baddeleyite-type hafnium oxide, substitutional Sr on the Hf site, spin magnetic moments of 1 and 0 μB in charge states +1 and 0, respectively, metastable in charge state 0 by HSE06 (remark: the host also self-traps holes; from an extrapolated curve; such barriers missed their lab check, and real ones can be far lower) -> classical barrier for hole capture at charge state 0 (configuration-coordinate diagram) 0.06 eV, ΔEb for h⁺ capture (Marcus), initial charge state 0 0.08 eV